DFT results

[r2SCAN meta-GGA] Ni5PdP2 (Immm): occupation n_3d per Ni atom = 8.8, centroid of the occupied Ni 3d PDOS (EF = 0) = -2.25 eV, occupation n_4d per Pd atom = 9.3, centroid of the occupied Pd 4d PDOS (EF = 0) = -2.82 eV, occupation n_3p per P atom = 3.7, centroid of the occupied P 3p PDOS (EF = 0) = -5.86 eV
[r²SCAN+U] monoclinic BaUMoO₆ (C2/c, No. 15): occupation n_4d per Mo atom = 3.7, centre of gravity of the occupied Mo 4d states with respect to the top of the valence band = -3.76 eV, occupation n_2p per O atom = 4.8, centre of gravity of the occupied O 2p states with respect to the top of the valence band = -3.64 eV
[r²SCAN+rVV10] monoclinic C₁₄H₁₄S₂ (P2₁, No. 4): occupation n_2p per C atom = 3.1, centre of gravity of the occupied C 2p states with respect to the top of the valence band = -5.04 eV, occupation n_1s per H atom = 0.7, centre of gravity of the occupied H 1s states with respect to the top of the valence band = -5.30 eV, occupation n_3p per S atom = 4.1, centre of gravity of the occupied S 3p states with respect to the top of the valence band = -3.27 eV
[r²SCAN+rVV10] Sr2MnGaTe5 (Cmc21): occupation n_3d per Mn atom = 5.4, centroid of the occupied Mn 3d PDOS (EF = 0) = -3.30 eV, occupation n_4s per Ga atom = 1.1, centroid of the occupied Ga 4s PDOS (EF = 0) = -7.09 eV, occupation n_4p per Ga atom = 1.9, occupation n_5s per Te atom = 1.8
[r²SCAN+U] CrUMoO6 (P-31c): occupation n_4d per Mo atom = 4.0, centre of gravity of the occupied Mo 4d states with respect to the top of the valence band = -2.77 eV, occupation n_2p per O atom = 4.7, centre of gravity of the occupied O 2p states with respect to the top of the valence band = -3.80 eV
[r2SCAN meta-GGA] CsTmMo2O8 (P-3m1): occupation n_2p per O atom = 4.8, centre of gravity of the occupied O 2p states with respect to the top of the valence band = -1.52 eV
[r²SCAN+U] tetragonal K₂BaNpF₈ (I-4m2, No. 119): occupation n_5f per Np atom = 3.6, centre of gravity of the occupied Np 5f states with respect to the top of the valence band = -0.61 eV, occupation n_2p per F atom = 5.6, centre of gravity of the occupied F 2p states with respect to the top of the valence band = -3.01 eV
[r²SCAN+rVV10] monoclinic Te (tellurium) (C2/m, No. 12): occupation n_5s per Te atom = 1.9, centroid of the occupied Te 5s PDOS (EF = 0) = -11.58 eV, occupation n_5p per Te atom = 4.0, centroid of the occupied Te 5p PDOS (EF = 0) = -3.35 eV
[r2SCAN meta-GGA] cubic Ag₂CuSn (F-43m, No. 216): occupation n_4d per Ag atom = 9.8, centroid of the occupied Ag 4d PDOS (EF = 0) = -5.36 eV, occupation n_3d per Cu atom = 9.8, centroid of the occupied Cu 3d PDOS (EF = 0) = -3.08 eV, occupation n_5s per Sn atom = 1.6, centroid of the occupied Sn 5s PDOS (EF = 0) = -7.78 eV
[r²SCAN+rVV10] C2H4N4S (P21/c): occupation n_2p per C atom = 2.0, centre of gravity of the occupied C 2p states with respect to the top of the valence band = -6.58 eV, occupation n_1s per H atom = 0.5, centre of gravity of the occupied H 1s states with respect to the top of the valence band = -8.14 eV, occupation n_2p per N atom = 3.9, centre of gravity of the occupied N 2p states with respect to the top of the valence band = -5.05 eV
[r2SCAN meta-GGA] cubic Cu₂ZrGa (Fm-3m, No. 225): occupation n_3d per Cu atom = 9.7, centroid of the occupied Cu 3d PDOS (EF = 0) = -3.94 eV, occupation n_4d per Zr atom = 3.4, centroid of the occupied Zr 4d PDOS (EF = 0) = -3.03 eV, occupation n_4s per Ga atom = 1.2, centroid of the occupied Ga 4s PDOS (EF = 0) = -7.67 eV
[r2SCAN meta-GGA] orthorhombic Y₂Pt₈Sb (Amm2, No. 38): occupation n_4d per Y atom = 1.9, centroid of the occupied Y 4d PDOS (EF = 0) = -3.15 eV, occupation n_5d per Pt atom = 9.0, centroid of the occupied Pt 5d PDOS (EF = 0) = -3.43 eV, occupation n_5s per Sb atom = 1.6, centroid of the occupied Sb 5s PDOS (EF = 0) = -10.68 eV
[r2SCAN meta-GGA] hexagonal BaAlGe (P-6m2, No. 187): occupation n_5p per Ba atom = 6.0, centroid of the occupied Ba 5p PDOS (EF = 0) = -13.84 eV, occupation n_3p per Al atom = 2.5, centroid of the occupied Al 3p PDOS (EF = 0) = -3.08 eV, occupation n_4s per Ge atom = 1.3, centroid of the occupied Ge 4s PDOS (EF = 0) = -9.08 eV
[r2SCAN meta-GGA] monoclinic Al₄TiO₈ (C2/m, No. 12): occupation n_3p per Al atom = 0.6, centre of gravity of the occupied Al 3p states with respect to the top of the valence band = -3.93 eV, occupation n_3d per Ti atom = 1.9, centre of gravity of the occupied Ti 3d states with respect to the top of the valence band = -3.33 eV, occupation n_2p per O atom = 5.1, centre of gravity of the occupied O 2p states with respect to the top of the valence band = -2.77 eV
[r2SCAN meta-GGA] monoclinic Sc₄ZnGa (C2/m, No. 12): occupation n_3d per Sc atom = 1.9, centroid of the occupied Sc 3d PDOS (EF = 0) = -1.22 eV, occupation n_3d per Zn atom = 9.9, centroid of the occupied Zn 3d PDOS (EF = 0) = -7.25 eV, occupation n_4s per Ga atom = 1.3, centroid of the occupied Ga 4s PDOS (EF = 0) = -6.42 eV
[r2SCAN meta-GGA] trigonal NaLi₂GdBi₂ (P-3m1, No. 164): occupation n_5d per Gd atom = 1.9, occupation n_4f per Gd atom = 7.1, centre of gravity of the occupied Gd 4f states with respect to the top of the valence band = -6.31 eV, occupation n_6s per Bi atom = 1.7, centre of gravity of the occupied Bi 6s states with respect to the top of the valence band = -10.83 eV, occupation n_6p per Bi atom = 4.4
[r2SCAN meta-GGA] Bi2RuO6 (C2/m): occupation n_6s per Bi atom = 1.8, centre of gravity of the occupied Bi 6s states with respect to the top of the valence band = -8.83 eV, occupation n_6p per Bi atom = 1.3, centre of gravity of the occupied Bi 6p states with respect to the top of the valence band = -4.27 eV, occupation n_4d per Ru atom = 5.5, centre of gravity of the occupied Ru 4d states with respect to the top of the valence band = -5.17 eV
[r2SCAN meta-GGA] tetragonal Hf₂FePt (P4/mmm, No. 123): occupation n_5d per Hf atom = 3.0, centroid of the occupied Hf 5d PDOS (EF = 0) = -2.80 eV, occupation n_3d per Fe atom = 6.9, centroid of the occupied Fe 3d PDOS (EF = 0) = -1.83 eV, occupation n_5d per Pt atom = 8.9, centroid of the occupied Pt 5d PDOS (EF = 0) = -4.35 eV
[r2SCAN meta-GGA] tetragonal YbRuIrSi₂ (I-4m2, No. 119): occupation n_5d per Ir atom = 8.1, centroid of the occupied Ir 5d PDOS (EF = 0) = -3.46 eV, occupation n_3p per Si atom = 2.7, centroid of the occupied Si 3p PDOS (EF = 0) = -3.98 eV
[r²SCAN+rVV10] orthorhombic Ba₂SnS₄ (Ama2, No. 40): occupation n_5p per Ba atom = 6.0, centre of gravity of the occupied Ba 5p states with respect to the top of the valence band = -11.71 eV, occupation n_5s per Sn atom = 1.2, centre of gravity of the occupied Sn 5s states with respect to the top of the valence band = -7.70 eV, occupation n_5p per Sn atom = 2.0, occupation n_3p per S atom = 5.0
[r2SCAN meta-GGA] monoclinic YNi₃CuAl (P2/m, No. 10): occupation n_4d per Y atom = 2.2, centroid of the occupied Y 4d PDOS (EF = 0) = -2.71 eV, occupation n_3d per Ni atom = 8.9, centroid of the occupied Ni 3d PDOS (EF = 0) = -1.87 eV, occupation n_3d per Cu atom = 9.7, centroid of the occupied Cu 3d PDOS (EF = 0) = -3.45 eV
[r²SCAN+rVV10] monoclinic Ca₂ZnSbAs (P2₁/m, No. 11): occupation n_4s per As atom = 1.8, centre of gravity of the occupied As 4s states with respect to the top of the valence band = -10.51 eV, occupation n_4p per As atom = 4.9, centre of gravity of the occupied As 4p states with respect to the top of the valence band = -2.07 eV
[r2SCAN meta-GGA] orthorhombic CaMg₂Rh (Cmcm, No. 63): occupation n_4d per Rh atom = 9.1, centroid of the occupied Rh 4d PDOS (EF = 0) = -1.95 eV
[r2SCAN meta-GGA] orthorhombic In₈GaSn₂ (Immm, No. 71): occupation n_4p per Ga atom = 1.7, centroid of the occupied Ga 4p PDOS (EF = 0) = -3.64 eV, occupation n_5s per Sn atom = 1.5, centroid of the occupied Sn 5s PDOS (EF = 0) = -6.67 eV, occupation n_5p per Sn atom = 2.4, centroid of the occupied Sn 5p PDOS (EF = 0) = -3.13 eV